First-principles data

Within DFT-PBEsol, CsLaS2 (P6_3/mmc, No. 194) is found to have an enthalpy of formation of -1.92 eV per atom.